Calculations on an atomically thin sheet of O4 Pb1 Sn3 (uniaxial strain εxx = +2.4%, x ∥ shortest lattice vector) with PBE (remark: doubtful) yield an E_vac − E_VBM of 4.63 eV. Calculations on an atomically thin sheet of O1 Sn1 (ε_biax = -1% in plane) with LDA yield an E_vac − E_VBM of 5.63 eV.